{"compound": "hydroxylated α-quartz SiO2(10-10) with 7.6 vicinal silanols nm⁻²", "system": "etch step (*O)3Si(OH) + HF(g) + H2O(g) → (*O)2SiF(OH) + *OH + H2O(g) (HF breaking the Si-O back bond, with H2O as the proton's relay), A_cell = 1.31 nm²", "method": "r²SCAN+rVV10", "zero-point vibrational energy (ZPVE) correction to the barrier height from the adsorbed state [eV]": -0.01, "ΔZPE (separated reactants → TS) [eV]": 0.17, "ZPE contribution to E_coads of both molecules before reaction [eV]": 0.18, "change in zero-point energy from isolated reactants to isolated products [eV]": 0.11}